Calculated properties

HSE06+BSE run on KAlSiO4 (I-4), (110) plane strained biaxially by +3.6%, remaining dimensions unchanged finished: exciton binding energy (lowest direct state) = 1.107 eV, RI at 589 nm (incl. excitons) = 1.576; vs experimental value: unstrained KAlSiO4 (kalsilite, P63): refractive index = 1.542 (at 589 nm)
HSE06+BSE run on SrNb2O6 (strontium metaniobate) (C2/m) finished: exciton binding energy (lowest direct state) = 1.241 eV, photon energy of the first optically allowed exciton resonance = 4.450 eV, RI at 589 nm (incl. excitons) = 2.054